bare CoSi2(111) slab whose topmost trilayer is Si–Co–Si, surface Co atom (bonded to 7 Si, and to Ti of the adsorbate; 0.5 Å below the adsorbate-free surface's top heavy atom) beside intact adsorbed TiBr4, adsorbed at a surface density of 0.91 × 10¹⁴ per cm²
functional: r2SCAN+rVV10
remark: partly dissociated, with a bond stretched by over 18%; at best metastable, as a reacted form is lower
minimum bond distance r_min(Co–Si): 2.20 Å
largest bonded Co–Si distance: 2.45 Å
Co–Ti bond length to the adsorbate: 2.38 Å